DFT results

rev-vdW-DF2 gives solid Zr(C7H15N2O)4 (C7H15N2O has SMILES CCN(C)C([O-])=NC(C)C) (hypothetical molecular crystal built by substitution into the Hf analogue's structure, P21/c, 4 f.u. per primitive cell) an average zirconium–oxygen bond length of 2.219 angstrom, an average zirconium–nitrogen bond length of 2.302 angstrom, a shortest N···H contact between neighbouring molecules of 2.52 angstrom, a shortest intermolecular H···H distance of 2.11 angstrom and a shortest O···H contact between neighbouring molecules of 2.48 angstrom.